r2SCAN run on ScZr2N2 [Immm] finished: imaginary part of the interband dielectric function at 0.5 eV = 30, imaginary part of the interband dielectric function at 0.75 eV = 25, imaginary part of the interband dielectric function at 1 eV = 19, imaginary part of the interband dielectric function at 1.25 eV = 17, imaginary part of the interband dielectric function at 1.5 eV = 15, imaginary part of the interband dielectric function at 2 eV = 9.7
r2SCAN run on scandium cobalt iridium silicide Sc2CoIr3Si4 [P-4m2, no. 115] finished: imaginary part of the interband dielectric function at 3 eV = 13, imaginary part of the interband dielectric function at 5 eV = 7.0
r2SCAN run on titanium gallium arsenide Ti6Ga2As [P-62m, no. 189] finished: imaginary part of the interband dielectric function at 0.5 eV = 51, imaginary part of the interband dielectric function at 0.75 eV = 26, imaginary part of the interband dielectric function at 1 eV = 40, imaginary part of the interband dielectric function at 1.25 eV = 27, imaginary part of the interband dielectric function at 1.5 eV = 33, imaginary part of the interband dielectric function at 2 eV = 16
r2SCAN run on intermetallic MgNb2Pd9 [P4/mmm, no. 123] finished: imaginary part of the interband dielectric function at 0.5 eV = 31, imaginary part of the interband dielectric function at 0.75 eV = 29, imaginary part of the interband dielectric function at 1 eV = 33, imaginary part of the interband dielectric function at 1.25 eV = 46, imaginary part of the interband dielectric function at 1.5 eV = 43, imaginary part of the interband dielectric function at 2 eV = 42
r2SCAN run on SrRh4Ga6 [P-6m2] finished: imaginary part of the interband dielectric function at 3 eV = 9.6, imaginary part of the interband dielectric function at 5 eV = 6.5
r2SCAN run on indium(II) selenide [I4/mmm, no. 139] finished: imaginary part of the interband dielectric function at 0.5 eV = 0.00, imaginary part of the interband dielectric function at 0.75 eV = 0.00, imaginary part of the interband dielectric function at 1 eV = 0.02, imaginary part of the interband dielectric function at 1.25 eV = 1.8, imaginary part of the interband dielectric function at 1.5 eV = 2.9, imaginary part of the interband dielectric function at 2 eV = 13
r2SCAN run on intermetallic Au7Ga3 [P63mc, no. 186] finished: imaginary part of the interband dielectric function at 0.5 eV = 96, imaginary part of the interband dielectric function at 0.75 eV = 56, imaginary part of the interband dielectric function at 1 eV = 47, imaginary part of the interband dielectric function at 1.25 eV = 41, imaginary part of the interband dielectric function at 1.5 eV = 35, imaginary part of the interband dielectric function at 2 eV = 24
r2SCAN run on intermetallic SrPt5Ga2 [Immm, no. 71] finished: imaginary part of the interband dielectric function at 0.5 eV = 37, imaginary part of the interband dielectric function at 0.75 eV = 28, imaginary part of the interband dielectric function at 1 eV = 29, imaginary part of the interband dielectric function at 1.25 eV = 25, imaginary part of the interband dielectric function at 1.5 eV = 24, imaginary part of the interband dielectric function at 2 eV = 26